Formula; Space group; Theory; Shear modulus [GPa]; Young's modulus [GPa]; Poisson ratio; Density [g/cm³]; Hydrostatic bulk modulus [GPa]; Universal anisotropy index; lab value
IrNdP; I4₁md, tetragonal; r2SCAN meta-GGA; 48.9; 132; 0.35; 10.2; 146; 0.13; -
CNbSe₂V; P3m1, trigonal; r2SCAN+rVV10; 47.6; 117; 0.22; 6.46; 55.6; 4.4; -
BaF₆Mg₂; P4/mmm, tetragonal; r2SCAN meta-GGA; 28.8; 77.1; 0.34; 3.84; 79.5; 0.94; -
YZrAu4Zn2; P4/mmm; r2SCAN meta-GGA; 7.6; 22.2; 0.47; 12.3; 120; 8.9; -
Rh₃VZn₂; P4/mmm, tetragonal; r2SCAN meta-GGA; 83.8; 222; 0.32; 10.1; 210; 0.57; -
PtCu2Au8; C2/m; r2SCAN meta-GGA; 25.7; 73.2; 0.43; 17.6; 164; 1.5; -
CrNbSe4S; P21/m; r2SCAN+rVV10; 24.0; 60.6; 0.26; 5.57; 37.4; 1.8; -
hcp hafnium; P6₃/mmc, hexagonal; r2SCAN meta-GGA; 62.0; 157; 0.26; 13.3; 111; 0.02; shear modulus = 56 GPa (hcp), Young's modulus = 138 GPa (hcp), Poisson's ratio = 0.289 (hcp), density = 13.31 g/cm³ (hcp), bulk modulus = 110 GPa (hexagonal)
Mg₃Sr₄Zn; P4/mmm, tetragonal; r2SCAN meta-GGA; 13.5; 33.6; 0.25; 2.91; 22.0; 1.5; -
O₂₉V₁₂; P1̄, triclinic; r2SCAN+U; 42.4; 108; 0.27; 3.57; 66.7; 1.2; -
Zr-umbite (K₂ZrSi₃O₉·H₂O); -; r2SCAN meta-GGA; 35.1; 84.4; 0.20; 2.80; 45.7; 0.40; density = 2.79 g/cm³ (umbite, single crystal)
KC₃O₅N₄H; P1̄, triclinic; r2SCAN meta-GGA; 8.4; 21.7; 0.29; 2.04; 17.0; 1.2; -
Pd6CuZn; P4/mmm; r2SCAN meta-GGA; 43.1; 119; 0.39; 11.1; 175; 1.6; -
Sc₂SnY; Cmcm, orthorhombic; r2SCAN meta-GGA; 42.1; 104; 0.23; 4.70; 64.8; 0.61; -
La2Co3; Cmce; r2SCAN meta-GGA; 14.4; 40.2; 0.39; 7.56; 63.2; 9.7; -
P₂RhRuY; I4̄m2, tetragonal; r2SCAN meta-GGA; 103; 259; 0.26; 7.65; 182; 0.17; -
α-zinc pyrophosphate; -; r2SCAN meta-GGA; 51.5; 134; 0.30; 4.16; 102; 0.66; Zn2P2O7 (α, C2/c): density = 4.13 g/cm³ (single crystal, X-ray density, X-ray diffraction)
AsBiHg; Cmcm, orthorhombic; r2SCAN+rVV10; 14.8; 39.9; 0.34; 10.1; 41.6; 7.3; -
CsNbB2O6; Pmn21; r2SCAN meta-GGA; 27.4; 70.8; 0.29; 3.86; 54.5; 6.5; -
AlGa₃Pt₄; R3, rhombohedral; r2SCAN meta-GGA; 67.3; 181; 0.35; 14.3; 197; 0.00; -
pyrite-type ruthenium dioxide; -; r2SCAN meta-GGA; 159; 398; 0.25; 7.76; 267; 0.07; "bulk modulus = 399 GPa (cubic Pa-3); RuO2 (tetragonal, P42/mnm): density = 6970 kg/m³ (298 K)"
Al₂As₄Sr₃; C2/c, monoclinic; r2SCAN+rVV10; 30.7; 76.8; 0.25; 4.27; 50.7; 0.51; density = 4.259 g/cm³ (monoclinic, 200 K, from X-ray cell)
CaO₉P₂V₂; Pnma, orthorhombic; r2SCAN+U; 51.7; 132; 0.28; 3.44; 90.2; 1.1; -
Al₃Ga₈La₃; Immm, orthorhombic; r2SCAN meta-GGA; 46.6; 115; 0.24; 6.16; 73.3; 0.40; -
AgSn₄Te₅; I4/mmm, tetragonal; r2SCAN+rVV10; 22.1; 57.8; 0.31; 6.77; 49.3; 2.5; -
Ba₈GaGe₂; C2/m, monoclinic; r2SCAN meta-GGA; 10.1; 25.2; 0.25; 4.62; 16.3; 0.31; -
Cs₂H₆InNa; Fm3̄m, cubic; r2SCAN meta-GGA; 17.0; 41.1; 0.21; 3.92; 23.5; 0.65; -
Zr6FeAl2H10; P-62c; r2SCAN meta-GGA; 65.5; 168; 0.28; 5.47; 128; 0.02; -
PtSSb; P2₁3, cubic; r2SCAN meta-GGA; 38.5; 103; 0.34; 9.52; 109; 0.05; -
Cu₂Sc₃Zn; P3̄m1, trigonal; r2SCAN meta-GGA; 47.1; 121; 0.28; 5.19; 91.0; 0.42; -
AlAu₃La₂Zn₄; P4̄m2, tetragonal; r2SCAN meta-GGA; 22.1; 61.4; 0.39; 9.40; 91.0; 1.0; -
vanadium digermanide; P6₂22, hexagonal; r2SCAN meta-GGA; 114; 271; 0.19; 7.52; 144; 0.04; -